Calculated properties

## bare monoclinic-phase HfO₂ (001) substrate, surface Hf atom (bonded to 4 O, and to 5 C of the adsorbate; 0.7 Å below the adsorbate-free surface's top heavy atom) beside intact adsorbed Ru(EtCp)2, coverage 0.95 per nm²
PBEsol ΔSCF on r2SCAN+rVV10 geometries results
remark: its lab check passed, but had no case like this; the surface is metastable, as it has a lower form; partly dissociated, with a bond stretched by over 18%; its calibration, in a metal, may not carry over; a bond of the surface opens; less sure for a transition metal in a compound
core-level Hf 4f7/2 binding energy (from the vacuum level of the adsorbate-free surface, calibrated to one measured line): 21.55 eV